## Ba4LaSn3O12 [Im-3m, #229], neutral Ar at an interstitial site, 40-site supercell
DFT-r2SCAN results
density of states within about 0.4 eV of the Fermi level: 0.541 states/eV per atom

## Hf2ScRh2In3 [Ama2, #40]
DFT-PBEsol results
density of states within about 0.4 eV of the Fermi level: 0.538 states/eV per atom

## Pt3Au [R-3m, #166], neutral B at an interstitial site, 36-site supercell
DFT-r2SCAN results
density of states within about 0.4 eV of the Fermi level: 1.008 states/eV per atom

## MgZnSiO4 [Pmc21, #26], Cu-for-Mg substitution, on 1 of 4 sublattice sites
DFT-PBEsol results
substitution energy: 4.92 eV

## ScTiNi4Al2 [P4/mmm, #123]
DFT-r2SCAN results
density of states within about 0.4 eV of the Fermi level: 0.647 states/eV per atom

## PtIn2 [Fm-3m, #225], Rh-for-In substitution, on 1 of 16 sublattice sites
SCAN results
remark: doubtful
density of states within about 0.4 eV of the Fermi level: 0.346 states/eV per atom

## YAgCuIn [F-43m, #216], (110) facet, film 7.1 angstroms in thickness
DFT-r2SCAN results
density of states within about 0.2 eV of the Fermi level: 0.642 states/eV per atom

## Ca4HfNb3N8 [R-3m, #166], neutral N vacancy defect (next to 3 Ca and 3 Nb), 32-site supercell
DFT-r2SCAN results
density of states within about 0.4 eV of the Fermi level: 0.310 states/eV per atom

## Fe2AlGe [P4/mmm, #123], neutral Fe-on-Al antisite defect, 32 atoms per supercell, pure elements as reference
MS-B86bl results
remark: doubtful: it includes the strain energy of another functional's geometry
formation energy: 0.49 eV

## SrCu2O3 [Cmmm], H substituting for O (6-fold site), 1 in 18
DFT-PBEsol results
substitution energy: 2.55 eV

## La2CrAl3 [P63/mmc], Mn substituting for Cr, 1 in 6
DFT-r2SCAN results
lattice constant a: 5.849 Å
lattice constant c: 9.123 Å
mean distance from the doped site to its 6 nearest neighbours: 2.811 Å
change in volume per atom: -0.033 %

## HfZr2N [R-3m, #166], (11-20) facet, film 9.6 angstroms in thickness
DFT-HSE06 results
calculated band gap: 0.00 eV

## Mg4CuIn [C2/c, #15], (100) facet, film 7.6 angstroms in thickness
GAM results
work function: 3.47 eV

## Na3WO4Cl [P4/nmm, #129], S-for-O substitution, on 1 of 16 sublattice sites
DFT-HSE06 results
lattice constant a: 7.631 Å
lattice constant c: 5.414 Å
mean distance from the doped site to its nearest neighbour: 2.198 Å
change in volume per atom: 3.910 %

## BaPdTe [P63/mmc, #194], neutral Ba vacancy defect, 24 atoms per supercell, pure elements as reference
optB88-vdW results
remark: doubtful: it includes the strain energy of another functional's geometry
formation energy: 3.78 eV

## Al5Ge [Cmmm], neutral Ge-on-Al antisite (site 3 of 3), 36-atom cell
DFT-r2SCAN results
mean outward shift of the defect site's first shell of neighbours: 0.021 Å
largest shift of a host atom: 0.082 Å

## TaNb2C3 [P4/nmm, #129], (100) facet, film 7.9 angstroms in thickness
PET-OMAD-S (machine-learned potential) results
surface energy: 3.32 J/m2

## CaMg4Rh [Pmma, #51], neutral Mg vacancy defect (5-fold site), 24 atoms per supercell, pure elements as reference
r2SCAN+SOC results
remark: doubtful: it includes the strain energy of another functional's geometry
formation energy: 1.48 eV

## ScCoGe [P-62m, #189], (10-10) facet, film 5.5 angstroms in thickness
DFT-PBEsol results
surface energy: 2.23 J/m2

## Sr2Ni4AlGe3 [P-4m2, #115], neutral Ge vacancy defect (4-fold site), 30 atoms per supercell, pure elements as reference
DFT (LDA) results
remark: doubtful: it includes the strain energy of another functional's geometry
formation energy: 3.18 eV

## ScNbSi [I4/mmm, #139], (100) facet, film 7.7 angstroms in thickness
DFT-r2SCAN results
work function: 3.60 eV

## TiCl2 (titanium dichloride) [Fmm2, #42], Nb-for-Ti substitution, on 1 of 12 sublattice sites
HSE06+D3(BJ) results
remark: doubtful: it includes the strain energy of another functional's geometry
substitution energy: 2.23 eV

## HfNbMo2N4 [P3m1, #156], neutral Nb-on-Hf antisite defect, 32-site supercell
DFT-HSE06 results
density of states within about 0.4 eV of the Fermi level: 0.367 states/eV per atom

## RbAu2PSe4 [I222, #23], (010) facet, film 8.0 angstroms in thickness
PET-OMAD-S (machine-learned potential) results
surface energy: 0.09 J/m2